{"formula": "a-InGaZnO4 (low density, 5.53 g/cc)", "case": "Zn atom (bonded to 4 O; 3.52 Å from the defect) at an O vacancy holding one H (charge +1; as H on metal; the missing O was bonded to 1 In and 2 Ga; nearest metals Ga at 1.7 Å, In at 2.2 Å, Ga at 2.5 Å, Zn at 3.0 Å and Ga at 3.5 Å)", "xc": "HSE06 on r2SCAN geometries", "remark": "such values missed their lab check; a learned potential made the glass", "⁶⁷Zn NMR quadrupolar coupling parameter C_Q [MHz]": -15.6}